NiPuCl6 [C2/m, no. 12] was studied in r²SCAN+U+rVV10, where its energy above hull equals 66 meV/atom, its density equals 4.29 g/cm³ and its formation energy with spin-orbit coupling equals -1.625 eV/atom.
Within HSE06, Rb2AuI [R-3m, no. 166] is found to have a computed band gap of 3.50 eV.
MnInO3 [P6_3/mmc, no. 194] was studied in r²SCAN+U, where its electron density of states mass equals 0.79 m_e, its effective density of conduction states at 300 K equals 1.7e+19 per cm³, its distance to the next conduction band of its spin equals 0.11 eV, its hole mass equals 1.0 m_e, its hole density of states mass equals 2.8 m_e and its effective density of valence states at 300 K equals 1.2e+20 per cm³.
Within r2SCAN, ThVB4 [Cmmm, no. 65] is found to have a quadrupole coupling size (V) of 1.96 MHz and a highest NQR line (V) of 0.419 MHz.
Y3Si2O6Cl5 [C2/m, no. 12] was studied in r2SCAN, where its electrons per atom (filled shells, Y 4d) equals 1.2, its band centre from the valence band top (filled shells, Y 4d) equals -2.20 eV, its electrons per atom (filled shells, Si 3p) equals 0.9, its band centre from the valence band top (filled shells, Si 3p) equals -4.44 eV, its electrons per atom (filled shells, O 2p) equals 5.1 and its band centre from the valence band top (filled shells, O 2p) equals -2.60 eV.
HfZr3V8 [R3m] was studied in r2SCAN, where its plasma frequency equals 2.75 eV, its rms Fermi velocity equals 1.84 ×10⁵ m/s, its resistivity times mean free path equals 13.4 ×10⁻¹⁶ Ω m², its lowest plasma frequency equals 2.72 eV, its highest plasma frequency equals 2.81 eV and its resistivity times mean free path along best axis equals 12.9 ×10⁻¹⁶ Ω m².
LiAg2VS4 [I-42m, no. 121] was studied in r2SCAN, where its electron mass (in the ab plane) equals 0.75 m_e and its electron mass (along c) equals 0.57 m_e.
CaLaIn [P6_3/mmc, no. 194] was studied in r2SCAN, where its shear modulus equals 26.5 GPa, its Young's modulus equals 65.2 GPa, its Poisson ratio equals 0.23, its density equals 5.05 g/cm³, its hydrostatic bulk modulus equals 39.9 GPa and its universal anisotropy index equals 0.29.